First-principles data

| Crystal | Space group | Functional | Formation energy [eV per atom] |
|---|---|---|---|
| UNiRuPt | Pmmm, No. 47 | r2SCAN meta-GGA | -0.52 |